Crystal; System; Theory; Remark; Result
the gas-phase dissociative ionization e⁻ + SiEtCl → SiCl⁺ + C2H5 + 2 e⁻; -; PBE0-D3(BJ)//ωB97X-D3(BJ); not checked against measurements; reaction threshold energy from thermochemistry at 0 K 10.29 eV
an intermediate of the gas-phase ligand exchange MoI4 + Al(CH3)2Cl → MoClI3 + Al(CH3)2I; triplet, with both the old and the new bonds; PW6B95-D3(BJ)//ωB97X-D3(BJ); not checked against measurements; ΔH_298 with respect to the isolated reactants -67.6 kJ mol⁻¹
interstitial Ni inside the layer in free-standing monolayer InSe; -; rev-vdW-DF2; -; lowest-energy charge state for a mid-gap Fermi level 0.00 e
conversion of HF + Zr(OH)3(OZrF(OH)2) to ZrF2(OH)2 + Zr(OH)4 in water; undissociated molecules at 1 mol/L in pure water, no explicit solvent; ωB97M-V/C-PCM//B3LYP-D4; checked against only a few measurements; reaction free energy at 25 °C -47.3 kJ mol⁻¹
methylated a-SiO2 (SiOCH model) with 2.8 Si-CH3 and 1.4 OH per nm²; "HfCl4 adsorbed on a full inhibitor layer of butylphosphonic acid (bound by BuPO3H2 + OH* → PC4H10O3* + H2O; 0.7 per nm²), 1.45 nm² cell, gas at 10 Pa"; transition-state theory on rev-vdW-DF2//r2SCAN+rVV10; "not checked against measurements; one patch of a glass that a learned potential made; the slab may have a lower form; with estimated vibrations"; log10 θeq of the intact molecule at 250 °C, neglecting reactions -0.1
amorphous mixed oxide of indium, gallium and zinc in the atomic proportions 2:1:1; "O atom (bonded to 1 In, 1 Ga and 1 Zn; 3.08 Å from the defect) at interstitial H (charge -1; as H on metal; nearest metals Zn at 1.5 Å, Ga at 2.1 Å, In at 2.6 Å, In at 3.2 Å and Ga at 3.5 Å)"; LAK on r2SCAN geometries; "such values missed their lab check; a learned potential made the glass; usually not the lowest form at this charge; the sign means little, as η is near 1"; nuclear quadrupole coupling constant C_Q of ¹⁷O -2.12 MHz
amorphous GaZnO_x (Ga/Zn = 1/5); "Zn atom (bonded to 4 O; 3.83 Å from the defect) at interstitial H (charge -1; as H on metal; nearest metals Zn at 1.6 Å, Zn at 1.7 Å, Zn at 2.2 Å, Zn at 2.8 Å and Zn at 3.2 Å)"; r2SCAN; "such values missed their lab check; a learned potential made the glass; usually not the lowest form at this charge; includes a lasting rearrangement of the glass; the sign means little, as η is near 1"; "⁶⁷Zn C_Q 17.8 MHz; electric field gradient asymmetry parameter 0.91"
CNMe adsorbed on hydroxylated α-Al2O3(0001), with 15.3 bridging OH per nm²; coverage 0.73 per nm², intact; r2SCAN+rVV10; not checked against measurements; energy of adsorption, negative when adsorption is favorable -0.41 eV
the reaction Al(CH3)2* → Al(CH3)* + CH3* on Mo(110); -; r2SCAN+rVV10//rev-vdW-DF2; "the same calculation in rev-vdW-DF2 missed its lab check; no saddle, as the path falls straight to the products; the top lies below the separated reactants or products"; top of the proposed energy profile, referenced to the adsorbed reactant -0.10 eV
4H-carborundum; B interstitial defect, 4H polytype, charge +1; r2SCAN + T-matrix; "not checked against measurements; the defect's scattering is probably a little low; a weak resonance can come from the cell's size"; resonant frequency of phonon–defect scattering 6.7 THz
low-density amorphous InGaZnO4 (4.75 g/cm³); O atom (bonded to 1 In, 1 Ga and 1 Zn at 1.84 to 2.14 Å), defect-free, quenched sample 8; r2SCAN; "such values missed their lab check; a learned potential made the glass"; "nuclear quadrupole coupling constant C_Q of ¹⁷O 5.82 MHz; electric field gradient asymmetry parameter 0.34"
surface reaction CHCCHO_ads → HCO_ads + CHC_ads over Co(0001); -; optB88-vdW//rev-vdW-DF2; the same calculation in rev-vdW-DF2 missed its lab check; "energy barrier for the surface reaction from the adsorbed initial state 0.79 eV; apparent activation energy relative to the gas-phase reactant -2.42 eV"